Calculated properties

| Compound | Space group | Functional | Remark | Result |
|---|---|---|---|---|
| rhombohedral CSi7 | R3, No. 146 | GGA-PBEsol | - | average volume per atom 15.6 Å3/atom |
| GeSiO4 | P63mc | GGA-PBEsol | doubtful | direction-averaged hole mass m_h (harmonic mean) 1.807 m_e |
| tetragonal GeBiInSe4 | I-4m2, No. 119 | DFT-LDA | - | heat of formation -0.21 eV atom⁻¹ |
| hexagonal SnGe | P6_3/mmc, No. 194 | GGA-PBEsol | doubtful | density of electronic states g(E) within roughly 0.2 eV on either side of the Fermi level 0.495 states/eV per atom |